amorphous InGaZnO4 (cooled at 3 K/ps), O atom (bonded to 1 Ga and 2 Zn; 2.69 Å from the defect) at an O vacancy holding two H (charge 0; as two H on metals; the missing O was bonded to 2 In, 1 Ga and 1 Zn; nearest metals Ga at 1.7 Å, Zn at 2.0 Å, In at 2.2 Å, In at 2.6 Å and Zn at 3.3 Å); r²SCAN (remark: such values missed their lab check; a learned potential made the glass); nuclear quadrupole coupling constant C_Q of ¹⁷O: 5.91 MHz; asymmetry parameter η of the electric field gradient tensor: 0.23